First-principles data

[HSE06 on r2SCAN+rVV10 geometries] Ga and Y co-doped wurtzite AlN (8.33% and 8.33% of cation sites, respectively), stress-free, one quasi-random Al40Ga4Y4N48 cell (remark: this method missed its lab check): calculated band gap (counting any defect levels) = 4.7 eV
[r2SCAN with semicore states] a-InGaZnO (In:Ga:Zn = 1:1:2), O atom (bonded to 2 In and 1 Zn at 1.89 to 2.13 Å), defect-free, quenched sample 8 (remark: such values missed their lab check; a learned potential made the glass): quadrupole coupling C_Q of ¹⁷O = 3.86 MHz
[DFT-HSE06] B4 ZnO, Hg at the Zn position, in its lowest form at each charge (remark: not checked against measurements): change in formation energy at a hydrostatic volume change of -1.5% (charge 0) = 128 meV, change in formation energy at a hydrostatic volume change of +1.5% (charge 0) = -124 meV, change in formation energy at -2% biaxial strain in the (001) plane (charge 0) = 161 meV, change in formation energy at +2% biaxial strain in the (001) plane (charge 0) = -180 meV, change in formation energy at -1% strain under uniaxial stress along [100] (charge 0) = 23 meV, change in formation energy at +1% strain under uniaxial stress along [100] (charge 0) = -26 meV
[rev-vdW-DF2] MoP(PF3)3 adsorbed on Mo/N-terminated β-Mo2N(001) (remark: some starts fell apart, so it may be short-lived): net Bader charge on the adsorbate = -1.03 e, work function change on adsorption (one adsorbate per 1.62 nm²) = 0.89 eV, highest harmonic wavenumber of the adsorbate = 840 cm-1